First-principles data

Crystal & Symmetry & Functional & Computed VBM–CBM gap [eV] \\
\hline
tetragonal CrTa$_{2}$ & P4/nmm & HSE06 hybrid DFT & 0.00 \\
InAl3P3Sb & Amm2 & PBEsol+D3(BJ) & 0.00 \\
LaAgSb & P63/mmc & HSE06 hybrid DFT & 0.00 \\
NbPt3 & Pm-3m & HISS & 0.00 \\